Simulation summary

Compound & Symmetry & Case & Functional & Result \\
\hline
tetragonal Hf$_2$FeCd & #123 & using the Hf$_2$FeIn cell parameters & PBEsol & mean nearest-neighbour distance 2.748 Å; avg. NN distance at the Cd site (12 neighbors) 3.130 Å \\
monoclinic Fe$_5$Co$_2$Ni$_5$ & #12 & [010], [001] shear strain component = +2.25% & r2SCAN & mean nearest-neighbour distance 2.436 Å; shortest Co–neighbor distance in the first coordination shell 2.410 Å; longest Co bond length in the first coordination shell 2.604 Å \\
rhombohedral Cu$_3$Se$_2$ & #155 & using the Pd$_3$Se$_2$ cell parameters & r2SCAN & mean nearest-neighbour distance 2.533 Å; avg. NN distance at the Cu site (8 neighbors) 2.676 Å \\
orthorhombic VOF$_2$ & #44 & 90-degree spiral spin configuration & rev-vdW-DF2 & mean nearest-neighbour distance 1.801 Å \\